| Formula | Space group | Case | Theory | Remark | Result |
|---|---|---|---|---|---|
| nickel monosilicide | Pnma | freestanding 1.84 nm (010) film, 11-atomic-layer slab, ordered O adsorption on the top side at a coverage of 3.5 × 10¹⁴ atoms/cm² | PBEsol on rescaled r2SCAN geometries | - | density of states at the Fermi energy per conductor atom 0.326 states/(eV atom) |
| silver | Fm3̄m | freestanding 0.95 nm (111) film, number of atomic layers N = 4 | PBEsol + non-self-consistent spin-orbit coupling on rescaled r2SCAN geometries | - | density of states at the Fermi level 0.299 states/(eV atom) |
| titanium aluminide | P4/mmm | free-standing [110] nanowire (d = 0.76 nm), indices of the four-atom cell, 8 atoms per repeat, as Al4Ti4 | RPBE on rescaled r2SCAN geometries | - | density of states at the Fermi level 1.20 states/(eV atom) |
| amorphous Cu80Si20 | - | melt-quenched | PBEsol | a learned potential made the glass | density of states at the Fermi level 0.25 states/(eV atom) |
| CoSi | P213 | free-standing 0.81 nm diameter [110] nanowire, 30 atoms per repeat, as Co15Si15 | r2SCAN | magnetic here, unlike the bulk, perhaps spuriously | density of states at the Fermi level 0.361 states/(eV atom) |
| Nb | Im-3m | free-standing 1.16 nm thick (100) film, 7 atomic layers | PBEsol + non-self-consistent spin-orbit coupling on rescaled r2SCAN geometries | - | density of states at the Fermi level 1.09 states/(eV atom) |
| ditantalum silicide | I4/mcm | random distribution of Ta on the Si sublattice, Si-site fraction 19%, overall site fraction 6.2/100 | PBEsol | many defects may have changed form on relaxing | density of states at the Fermi level 0.68 states/(eV atom) |
| palladium silicide | P6̄2m | free-standing [0001] nanowire (d = 0.96 nm), modeled as a periodic Pd₁₂Si₆ cell of 18 atoms | r2SCAN | - | density of states at the Fermi level 0.374 states/(eV atom) |
| amorphous Ru2Si | - | melt-quenched | LDA on PBEsol geometries | a learned potential made the glass | density of states at the Fermi level 0.78 states/(eV atom); energy above the Pnma crystal 0.177 eV/atom |
| iridium | Fm3̄m | freestanding 1.11 nm (111) film, number of atomic layers N = 5 | PBEsol on rescaled r2SCAN geometries | - | density of states at the Fermi level 1.12 states/(eV atom) |
| copper | Fm3̄m | randomly located oxygen interstitial defects (O_i), concentration of 5.8 per 100 host sites | LDA on PBEsol geometries | - | density of states at the Fermi level 0.30 states/(eV atom) |
| Co | P63/mmc | free-standing 1.06 nm thick (10-10) film, 10 atomic layers, both faces Co-terminated and cut 0.71 Å above the next layer | RPBE on rescaled PBEsol geometries | - | density of states at the Fermi level 0.918 states/(eV atom) |
| CuAl2 | I4/mcm | randomly placed Cu vacancies, 11.9 per 100 lattice sites, or 36% of the Cu sites | r2SCAN on PBEsol geometries | a cell changed shape, which a film might not allow | density of states at the Fermi level 0.38 states/(eV atom) |
| titanium nitride | Fm3̄m | freestanding 0.64 nm (100) film, number of atomic layers N = 3 | r2SCAN | - | density of states at the Fermi level 0.374 states/(eV atom) |
| rhodium aluminide | Pm3̄m | random distribution of rhodium vacancies, Rh-site fraction 12%, overall site fraction 6.1/100 | r2SCAN on PBEsol geometries | - | density of states at the Fermi level 0.23 states/(eV atom) |
| tantalum | Im3̄m | freestanding 0.7 nm (110) film, 3-atomic-layer slab, ordered O adsorption on the top side at a coverage of 6.5 × 10¹⁴ atoms/cm² | RPBE on rescaled r2SCAN geometries | - | density of states at the Fermi energy per conductor atom 1.26 states/(eV atom) |